- Ba2TaVO6 (I4/mmm): r2SCAN + SOC MAE per unit volume -0.43 MJ/m³, E_MCA -0.36 meV per magnetic atom
- TlCr2Se4 (P2/m): r2SCAN + SOC MAE per unit volume 0.25 MJ/m³, E_MCA 0.14 meV per magnetic atom, anisotropy field 1.8 T, κ (magnetic hardness) 1.61, BH_max limit 24 kJ/m³
- FeRu3Ta4 (I4/mmm): r2SCAN + SOC MAE per unit volume -0.19 MJ/m³, E_MCA -0.15 meV per magnetic atom
- Co3Ga (I4/mmm): r2SCAN + SOC MAE per unit volume -0.17 MJ/m³, E_MCA -0.016 meV per magnetic atom
- CrSn2 (Fddd): r2SCAN + SOC MAE per unit volume 0.74 MJ/m³, E_MCA 0.30 meV per magnetic atom
- Zr4Fe4Si7 (I4/mmm): r2SCAN + SOC MAE per unit volume -0.26 MJ/m³, E_MCA -0.089 meV per magnetic atom
- MnNbPt6 (P4/mmm): r2SCAN + SOC MAE per unit volume 0.64 MJ/m³, E_MCA 0.49 meV per magnetic atom, anisotropy field 3.4 T, κ (magnetic hardness) 1.88, BH_max limit 45 kJ/m³
- V6Cr5Co (Immm): r2SCAN + SOC MAE per unit volume 0.053 MJ/m³, E_MCA 0.0041 meV per magnetic atom
- PdGaRhO6 (P42nm): r2SCAN + SOC MAE per unit volume 3.36 MJ/m³, E_MCA 1.9 meV per magnetic atom
- AlCo2Zn (Fm-3m): r2SCAN + SOC MAE per unit volume 0.043 MJ/m³, E_MCA 0.0062 meV per magnetic atom
- Co2Mg3Sc2 (Cmmm): r2SCAN + SOC MAE per unit volume 0.11 MJ/m³, E_MCA 0.047 meV per magnetic atom
- Cr2F8MoNa (C2/m): r2SCAN + SOC MAE per unit volume 0.56 MJ/m³, E_MCA 0.19 meV per magnetic atom
- Co15La2Mg2 (R-3m): r2SCAN + SOC MAE per unit volume 1.56 MJ/m³, E_MCA 0.17 meV per magnetic atom, anisotropy field 3.7 T, κ (magnetic hardness) 1.31, BH_max limit 229 kJ/m³
- Co4RuGa5 (P4/mmm): r2SCAN + SOC MAE per unit volume 0.23 MJ/m³, E_MCA 0.043 meV per magnetic atom
- Cs3PbMn2Cl9 (P-3m1): r2SCAN + SOC MAE per unit volume 0.0010 MJ/m³, E_MCA 0.0013 meV per magnetic atom
- NbNiPd6 (Fmmm): r2SCAN + SOC MAE per unit volume 0.040 MJ/m³, E_MCA 0.029 meV per magnetic atom
- Al2Co3Y (P6/mmm): r2SCAN + SOC MAE per unit volume -0.32 MJ/m³, E_MCA -0.058 meV per magnetic atom
- Co4Mn2Zn3 (P-3m1): r2SCAN + SOC MAE per unit volume -1.22 MJ/m³, E_MCA -0.14 meV per magnetic atom
- Rh2VSn (I4/mmm): r2SCAN + SOC MAE per unit volume -0.11 MJ/m³, E_MCA -0.042 meV per magnetic atom
- Ni3Sr (R-3m): r2SCAN + SOC MAE per unit volume 0.52 MJ/m³, E_MCA 0.078 meV per magnetic atom
- CeMn2UO8 (I-4): r2SCAN + SOC MAE per unit volume 1.35 MJ/m³, E_MCA 0.62 meV per magnetic atom, anisotropy field 5.3 T, κ (magnetic hardness) 2.05, BH_max limit 81 kJ/m³
- Fe2O8Ra3 (R-3m): r2SCAN + SOC MAE per unit volume -0.078 MJ/m³, E_MCA -0.053 meV per magnetic atom
- Co8NbSc3 (R3m): r2SCAN + SOC MAE per unit volume 0.012 MJ/m³, E_MCA 0.0015 meV per magnetic atom
- Co3LaZn2 (P6/mmm): r2SCAN + SOC MAE per unit volume -0.36 MJ/m³, E_MCA -0.071 meV per magnetic atom